First-principles data

Calculations on an O atom (in CH3O3S; bonded to S; one of 2 alike) of reacted MeSO3H (split into CH3O3S (on Si) and H (on O)) on SiO2 (amorphous, dried, strained and exposed Si, free OH: 1.4/nm²) (coverage 0.69 per nm²) with r2SCAN ΔSCF on r2SCAN+rVV10 geometries (remark: its lab check passed, but had no case like this; one small patch, and a learned potential made the glass; the surface is metastable, as it has a lower form; other products may be lower) yield a core-level O 1s binding energy (from the vacuum level of the adsorbate-free surface, calibrated to one measured line) of 538.31 eV, a core-level O 1s binding-energy shift (relative to the substrate's own line) of 0.14 eV, an initial-state part of the O 1s shift (relative to the substrate's own line) of 0.08 eV and a final-state (screening) part of the O 1s shift (relative to the substrate's own line) of 0.06 eV.